gas-phase dissociative ionization e⁻ + VH(OEt)3 → VH(OEt)2⁺ + OEt + 2 e⁻
functional: r2SCAN-D4//ωB97X-D3(BJ)
remark: not checked against measurements; a structure keeps a stray imaginary mode
0 K thermochemical limit for the reaction: 10.47 eV

pristine rutile TiO₂(110), recoil ejection of O from the surface, single trajectory, O bonded to 3 Ti atoms of the slab and 1.11 Å lower than the highest atom, given 11.02 eV of kinetic energy along the outward normal, 1.15 nm² supercell, T = 0 K
functional: r2SCAN molecular dynamics
upward displacement of the O atom at 4.73 fs: 0.54 Å
upward displacement of the O atom at 9.81 fs: 1.07 Å
upward displacement of the O atom at 14.77 fs: 1.51 Å
upward displacement of the O atom at 22.36 fs: 2.03 Å
upward displacement of the O atom at 31.95 fs: 2.54 Å
upward displacement of the O atom at 43.61 fs: 3.02 Å

amorphous In-Zn oxide (In:Zn = 5:1), O atom (bonded to 3 In at 2.09 to 2.11 Å), defect-free, quenched sample 6
functional: r2SCAN with semicore states
remark: such values missed their lab check; a learned potential made the glass
NQCC C_Q for ¹⁷O: 3.77 MHz

Ru [P63/mmc], Si-Cl pair (Si on Ru's site and Cl off-centre on a vacant Ru site), 96-site supercell, 3.70 Å apart, on lattice sites 4.27 Å apart, sharing 3 host neighbours, Cl beside 3 Ru
functional: r2SCAN
closest Cl-Ru contact: 2.28 Å
off-centre shift of chlorine relative to its lattice site: 0.57 Å